GAM run on Pb8S5Se3 in Cm (remark: doubtful: it includes the strain energy of another functional's geometry) finished: E_form = -0.41 eV per atom
HSEsol run on Hf3Co2Ni2Si5 in Pmm2, neutral Hf vacancy (site 2 of 2), 24-atom cell finished: density of states N(E) averaged over approximately EF ± 0.4 eV = 0.321 states/eV per atom, degree of spin polarisation around EF = 1.63 %, M_tot per cell = 2.955 μ_B, largest single-site spin moment (m_max) = 1.845 μ_B
HSE06 run on beta′-MoO3, substitutional gold impurity at the molybdenum site (6-fold site), on 1 of 8 sublattice sites (remark: doubtful) finished: ΔE_sub = 12.38 eV
PET-OMat-S (machine-learned potential) run on τ-MnAl in P4/mmm, Pd substituting for Al, 1 in 16 finished: ΔE_sub = 0.47 eV